{"formula": "Mo5RuAgAl", "sg": "Pmm2", "case": "neutral O interstitial, 32-atom cell", "xc": "vdW-DF3-opt2", "average DOS within approximately ±0.4 eV of the Fermi level [states/eV per atom]": 0.591}
{"formula": "tetragonal Ir₆TaW", "sg": "P4/mmm, no. 123", "xc": "r²SCAN+SOC", "average DOS within approximately ±0.4 eV of the Fermi level [states/eV per atom]": 0.436}
{"formula": "hexagonal AuCu₆Ga", "sg": "P6̄m2, no. 187", "xc": "r2SCAN meta-GGA", "average DOS within approximately ±0.4 eV of the Fermi level [states/eV per atom]": 0.260}
{"formula": "rhombohedral In₂Pd₇Sr₃", "sg": "R3̄m, no. 166", "case": "Na_Sr (20-fold site), 1 out of 12", "xc": "DFT (PBEsol)", "average DOS within approximately ±0.4 eV of the Fermi level [states/eV per atom]": 0.428}
{"formula": "zeta′-Au₅Sn", "case": "Cu_Au (next to 10 Au and 2 Sn), 1 out of 20", "xc": "DFT-LDA", "average DOS within approximately ±0.4 eV of the Fermi level [states/eV per atom]": 0.285}
{"formula": "monoclinic S₃Se₃Ta₂", "sg": "Pm, no. 6", "xc": "DFT-LDA", "average DOS within approximately ±0.4 eV of the Fermi level [states/eV per atom]": 0.204}
{"formula": "L12 Fe₃Ga", "sg": "Pm3̄m, no. 221", "case": "Ca_Ga, 1 out of 8", "xc": "BEEF-vdW", "average DOS within approximately ±0.4 eV of the Fermi level [states/eV per atom]": 0.658, "spin polarization around the Fermi energy [%]": -56.15, "M_tot per cell [μ_B]": 56.48, "largest local spin magnetic moment μ_spin [μ_B]": 2.435}
{"formula": "orthorhombic B₄Ta₃", "sg": "Immm, no. 71", "xc": "HSEsol", "average DOS within approximately ±0.4 eV of the Fermi level [states/eV per atom]": 0.227}